Calculated properties

A neutral Fe-on-Ni antisite (site 4 of 5) in tetragonal MoFeNi14 [P4/mmm] (vs. pure elements, 32 atoms/cell) was studied in DFT (r2SCAN) (remark: doubtful), where its formation energy E_f equals 0.19 eV.
Within optB88-vdW, a neutral O vacancy defect (4-fold site) in rhombohedral BiFeAl2O6 [R3] (vs. pure elements, 40 atoms/cell) (remark: not the ground state; doubtful: it includes the strain energy of another functional's geometry) is found to have a formation energy E_f of 3.52 eV.
Within OFR2, neutral interstitial N in rhombohedral Pd2Te3 [R-3] (in the palladium-rich limit, using a cell of 40 atoms) (remark: doubtful: it includes the strain energy of another functional's geometry) is found to have a formation energy E_f of 2.35 eV.
A neutral Ga-on-Al antisite (site 5 of 6) in rhombohedral GaAl6P6As [R3m] (vs. pure elements, 42 atoms/cell) was studied in r2SCAN+D3(BJ), where its formation energy E_f equals 0.42 eV.
Within PET-OMAD-S (machine-learned potential), the neutral Pb self-interstitial in rhombohedral Ca2ZrPbO6 [R3] (vs. pure elements, 40 atoms/cell) is found to have a formation energy E_f of 3.65 eV.
Within SevenNet-l3i5 (machine-learned potential), the neutral Ca self-interstitial in tetragonal Ca2Ir4ZnP3 [P-4m2] (vs. pure elements, 30 atoms/cell) is found to have a formation energy E_f of 2.77 eV.
Within hybrid DFT (HSE06), a neutral O vacancy (next to 1 Ru and 1 Ta) in Ba2TaRuO6 [P4/mmm] (30-atom cell, from the pure elements) (remark: doubtful: it includes the strain energy of another functional's geometry) is found to have a formation energy E_f of 4.36 eV.
A neutral Rb vacancy in RbMg4P2As [P4/mmm] (32-atom cell, from the pure elements) was studied in DFT (PBEsol), where its formation energy E_f equals 2.98 eV.